Calculations on CsSrCl3 [P4/mbm] with MS1 yield an atomic volume of 36.6 Å³/atom. Calculations on a Si$_{\mathrm{As}}$ center (5-fold site) in HfZrGe$_2$As$_2$ [P4mm] (site fraction 1/8) with SCAN+rVV10 yield a N(E) within ~0.4 eV of E$_F$ of 0.322 states/eV per atom. With HSE12s, we obtain for a (0 0 1)-oriented surface of TaIrSi [Pnma] (film thickness 14.5 Å) (remark: doubtful: it includes the strain energy of another functional's geometry) a γ$_{surf}$ of 3.40 J m-2. With r2SCAN+SOC, we obtain for a (1 1 0)-oriented surface of GeSiC [I4$_1$md] (film thickness 3.6 Å) a N(E) within ~0.4 eV of E$_F$ of 0.390 states/eV per atom. Calculations on a nanosheet of SbSeCl [P2$_1$/m] (thickness 1 layer) with PBEsol+D3(BJ) yield a harmonic average of the effective mass of holes over crystal directions of 0.836 m_e. With vdW-DF2, we obtain for a Te$_{\mathrm{Sn}}^{0}$ center (site 2 of 2) in Sn$_3$Te$_4$ [R-3m] (28-atom supercell, Sn-rich conditions) (remark: doubtful) a defect formation energy of 0.98 eV. Calculations on a nanosheet of ZrSe$_2$I$_2$ [C2/m] (number of layers: 3) with DFT-LDA yield an IP of 5.87 eV. With DFT (PBEsol), we obtain for the (101) surface of U3Si [I4/mcm] (4.8 Å film) a work function of 3.68 eV. With r2SCAN+rVV10, we obtain for a (1 0 0)-oriented surface of Sc$_4$RuCo [I422] (film thickness 15.6 Å) a work function of 2.58 eV. With DFT (r2SCAN), we obtain for Ta substituting for Ca (10-fold site) in Ca3SiO [Imma] (1 in 18) (remark: doubtful) a largest single-site spin moment (m$_{max}$) of 1.239 Bohr magnetons. Calculations on a (001) slab of lithium ytterbium oxide (~7 Å thick) with rMS-RPBEl (remark: 4f levels left out) yield a computed bandgap energy of 3.60 eV. With OFR2, we obtain for CaGa$_3$Al [I4mm] a N(E) within ~0.2 eV of E$_F$ of 0.193 states/eV per atom.